DFT results

formula; symmetry; functional; formation energy [eV atom⁻¹]
Ag2PbSnCl6; R3; PBEsol; -0.84
Al3Bi2GaP2; C2, No. 5; r2SCAN; -0.29